First-principles data

Task: estimate the PBEsol ΔSCF on r2SCAN+rVV10 geometries result for a C atom (in a molecule with no bond to the surface; bonded to 2 H, N and C; one of 2 alike) of intact adsorbed SiMe3(NEt2) on α-cristobalite SiO2(101) with 4.9 single silanols per nm² (coverage 0.61 per nm²) (remark: not checked against measurements).
Answer: core-level C 1s binding-energy shift (relative to C bonded to 2 H, N and C in gaseous SiMe3(NEt2)) -0.09 eV